DFT results

Crystal	Symmetry	System	Functional	Result
tetragonal InPt2Ti2	P4/mbm	-	PBEsol	enthalpy of formation -0.78 eV/atom
Ga5Al3Te3Se5	P3m1	at 1 GPa	r2SCAN+D3(BJ)	m_h* (harmonic average over directions) 0.314 m_0
orthorhombic Pb6S2SeTe3	Pmmm	+1.5% biaxial strain in the (001) plane	HSE06	lattice parameter a 4.517 Å; cell length b 6.419 Å; c 13.23 Å; volumetric mass density 7.657 g/cc; mean distance to the closest neighbouring atom 3.145 Å; shortest Pb–neighbor distance in the first coordination shell 3.115 Å
tetragonal Bi2Ba4S	I4/mmm	-	r²SCAN	atomic volume 45.0 Å³/atom
tetragonal Pd2Pt2Ba2Sb3	I-4m2	-	HSE12s	atomic volume 25.5 Å³/atom
trigonal RhBaPO6	P-31c	-	r²SCAN	calculated energy gap 0.00 eV
ScRu2As2	I4/mmm	-	r²SCAN	electronic DOS in a window of about ±0.2 eV centered on the Fermi energy 0.410 states/eV per atom
orthorhombic InCr2VB4	Pmmm	-	SevenNet-l3i5 (machine-learned potential)	atomic volume 10.0 Å³/atom